Simulation summary

compound & symmetry & system & functional & remark & isotropic hf interaction constant a of ⁶⁹Ga [MHz] & dipolar hyperfine coupling T(⁶⁹Ga) (A∥ = A_iso + 2T) [MHz] \\
\hline
gallium mononitride & - & Ca-on-Ga substitution, charge +1, spin 1, about Cs symmetry, nucleus: Ga with 4 N at 1.94 to 1.95 Å, 4.68 Å from the atom with the most spin, mean of 2 alike & HSE06 & the isotropic part lacks core polarization & -5.91 & 1.58 \\
monoclinic gallium sesquioxide & - & Ca–In defect pair (Ca(Ga)–In(Ga)), charge 0, spin 1/2, on the Ga site with 6 O at a mean 2.00 Å and the Ga site with 6 O at a mean 2.00 Å, about C1 symmetry, nucleus: Ga with 6 O at 1.93 to 2.06 Å, 2.06 Å from the atom with the most spin & r2SCAN on HSE06 geometries & the isotropic part lacks core polarization; in a test radical the isotropic part was over 25% off the all-electron value & -44.7 & -0.52 \\
zinc-blende GaAs & F-43m & interstitial Ta, charge +2, spin 3/2, about Td symmetry, nucleus: Ga with 4 As at 2.45 to 2.46 Å, 8.39 Å from the atom with the most spin, mean of 24 alike & r2SCAN on HSE06 geometries & the isotropic part lacks core polarization; in a test radical the isotropic part was over 25% off the all-electron value & 1.44 & 0.13 \\